First-principles data

| compound | symmetry | case | theory | remark | result |
|---|---|---|---|---|---|
| ordered Hf₀.₅Zr₀.₅O₂ | Pc, #7 | tantalum diffusing interstitially, an ordered alloy, path: the lowest for long-range travel along one line, charge +2 | r²SCAN | a rival form or path lies close; the supercell may bias an open shell's anisotropy; not checked against measurements | ∂E_m/∂ε_biax in the (001) plane, tensile strain positive -55 meV/%; strain coefficient of the migration energy under uniaxial tension along [100] -95 meV/% |
| m-hafnium dioxide | - | iron diffusing interstitially, path: the lowest for long-range travel within one plane, charge 0 | PBEsol | the supercell may bias an open shell's anisotropy; not checked against measurements | ∂E_m/∂ε_biax in the (001) plane, tensile strain positive -147 meV/%; strain coefficient of the migration energy under uniaxial tension along [100] -20 meV/% |
| 4H-SiC | P63mc | V migration by the interstitial mechanism, path: the lowest for long-range travel within one plane, charge +2 | HSE06 | the supercell may bias an open shell's anisotropy; not checked against measurements | ∂E_m/∂ε_biax in the (001) plane, tensile strain positive 71 meV/%; lower limit over orientations of the slope of hopping barrier versus tensile strain, uniaxial loading along [100] -9 meV/%; highest change in migration barrier per unit tensile strain over all orientations, uniaxial stress along [100] 70 meV/% |